{"formula": "one boron atom introduced into the amorphous TaN structure", "case": "mean across simulation boxes, uncorrected for zero-point motion", "xc": "r²SCAN", "remark": "not checked against measurements; the glass itself settled at a site, which makes this unsure; a most stable site has a host atom moved to another place, and a lower one may have been missed; a learned potential made the glass", "solution energy at the most stable site (per atom, from α-rhombohedral B) [eV]": -0.69}
{"formula": "reaction Ni(EtCp)2* → Ni(cyclo[C(CHCH3)CHCHCHCH])(EtCp)* + H* on Ni/Si-terminated NiSi(111) precovered with 3.9 I per nm²", "case": "periodic surface cell of 1.54 square nanometres", "xc": "rev-vdW-DF2", "remark": "this method missed its lab check on clean surfaces' barriers; the layer rearranges into a higher form than its reference, and a lower one may exist", "activation barrier from the adsorbed reactant [eV]": 0.96, "energy of the transition state less that on the clean surface, both relative to the gas [eV]": 0.38}
{"formula": "tetragonal ordered AlSb0.5As0.5", "sg": "P-4m2", "case": "Ti_i, ordered alloy, under the most favorable growth conditions for the defect, Δμ_Ti = -1.17 eV relative to the elemental phase", "xc": "r²SCAN+rVV10 with HSE06 band edges", "remark": "a lower state may be missing; not checked against measurements", "formation energy with Fermi level at valence band top (charge +2) [eV]": 0.65, "formation energy with Fermi level at valence band top (charge +1) [eV]": 1.10, "formation energy with Fermi level in mid gap [eV]": 1.77}
{"formula": "(-111) face of bare monoclinic HfO2", "case": "ordered monolayer of the phosphonic acid C7H9O3P (R-PO(OH)2 → RPO3H* + H*, R = benzyl, H* on a surface anion), coverage 4.58 molecules nm⁻², 2 per surface cell", "xc": "rev-vdW-DF2", "remark": "not checked against measurements; a proton has passed between the heads, so the equation gives their average form", "reaction energy per molecule (from the uncoated surface and the gas, negative if favourable) [eV]": -2.93, "reaction energy per area (from the uncoated surface and the gas, negative if favourable) [eV/nm²]": -13.4}
{"formula": "clean (100)-oriented TiN surface", "case": "Ti atom (bonded to 4 Br, and to N of the surface) of intact adsorbed TiBr4, θ = 0.86 nm⁻²", "xc": "PBEsol ΔSCF on r²SCAN+rVV10 geometries", "remark": "its lab check passed, but had no case like this; its calibration, in a metal, may not carry over; less sure for a transition metal in a compound", "core-level Ti 2p3/2 binding energy (from the Fermi level, calibrated to one measured line) [eV]": 454.72}
{"formula": "Mo(110) with no preadsorbed species", "case": "band of the bend of CH bonded to two C and Mo (mixed with the C-C stretch of CH bonded to two C and Mo; bend of CH bonded to two C and two Mo; the higher in wavenumber of 2 such; one mode per cell) at the reacting site before the step C5H5* → C5H4* + H* (earlier: Cp is adsorbed alone), slab model with a cell area of 1.1 nm²", "xc": "r²SCAN+rVV10", "remark": "such values missed their lab check in r2SCAN+rVV10", "harmonic wavenumber [cm-1]": 1353}
{"formula": "bare (110)-oriented tantalum surface", "case": "reacted SiHCl3 (split into ClSi (on Ta), H (on Ta) and 2 × Cl (on Ta)), θ = 0.81 nm⁻²", "xc": "r²SCAN on r²SCAN+rVV10 geometries", "remark": "other products may be lower", "work function with the adsorbate [eV]": 4.85}
{"formula": "V_O near the interface of orthorhombic Hf0.5Zr0.5O2 with its (100) face on amorphous Al2O3", "case": "0.8 Å into the orthorhombic Hf0.5Zr0.5O2 from interface 1, at a site bonded to 1 Al + 1 Hf + 1 Zr, Fermi level at the VBM of orthorhombic Hf0.5Zr0.5O2, against O2 molecules", "xc": "HISS", "remark": "one site in one model; not checked against measurements", "formation energy (charge +2) [eV]": -3.69, "formation energy (charge +1) [eV]": 1.48, "formation energy (charge 0) [eV]": 6.83}